- HfS2, P-3m1 phase, with 5.56% of S replaced by N (1.7 × 10^21 cm^-3), neutral dopants periodically arranged in the layered bulk, cell fixed to the undoped r2SCAN+rVV10 one, spin-orbit interaction omitted: TASK on r2SCAN+rVV10 geometries (remark: not checked against measurements) free-hole-to-acceptor ratio p/NA 1